1. Ta3C2 in R-3m, (11-20) surface, 10.9 Å film: SCAN+rVV10 (remark: doubtful: it includes the strain energy of another functional's geometry) γ_surf 3.8 J/m^2
2. Mg2ZrPt3 in P4/mmm, V_Pt^0 (next to 4 Mg, 4 Pt and 4 Zr), 24-site supercell, all Δμ = 0 relative to the elemental phases: MACE-MPA-0 (machine-learned potential) E_f 2.2 eV
3. Ir3Rh in Pm-3m: r²SCAN average volume per atom 14 Å³/atom
4. YScAg4 in Cmmm: HISS DOS within ~0.2 eV of E_F 0.308 states/eV per atom
5. Ba2IrPdIn4(010) slab in Amm2, 4.5 Å slab: GGA-PBEsol vacuum work function 2.8 eV
6. Pt2Se3Te in P2/m, sheet, 1 layer: rVV10 energy of cleavage 0.6 J/m^2
7. Na2CN2 in C2/m, (010) surface, 19.8 Å film: N12 IP 4.1 eV
8. Ga2Al4AsSb5 in P3m1, Mg_Al (site 2 of 4), substituted fraction x = 1/16: HSE calculated ε(lowest unoccupied) − ε(highest occupied) 0.000 eV
9. ScNi2Cu4 in I4/mmm, Ta_Sc, substituted fraction x = 1/4: HSE DOS within ~0.4 eV of E_F 0.419 states/eV per atom
10. SiGeSb2Se6 in R3: r²SCAN+D3(BJ) average volume per atom 27 Å³/atom
11. Au3In4 in I-43d, In_Au^0, Au-rich case, periodic cell with 28 atoms: r²SCAN E_f 1.2 eV
12. TaW3Se5Te3 in P3m1, P_Se (site 1 of 5), substituted fraction x = 1/15: r²SCAN+rVV10 length of lattice vector a 3.428 Å, c-axis length 26.71 Å, doped-site bond distance d_avg, averaged over the 3 nearest neighbours 2.402 Å, lattice volume change on a per-atom basis -0.688 %